Ba2Ga3Al4Ge (space group P-4m2) / DFT (PBEsol) / average volume per atom: 22 Å³/atom
CaO5Ru2S (space group Cm) / DFT-LDA (remark: doubtful: it includes the strain energy of another functional's geometry) / enthalpy of formation: -1.6 eV per atom
Ti3ZnO (space group Cmcm), neutral Ti vacancy (site 1 of 2), 30-atom cell / HSE06 hybrid DFT / mean density of states in a window of roughly ±0.4 eV centred on EF: 0.466 states/eV per atom
CaIrO3 (space group P6322) / DFT-LDA / mean density of states in a window of roughly ±0.4 eV centred on EF: 0.463 states/eV per atom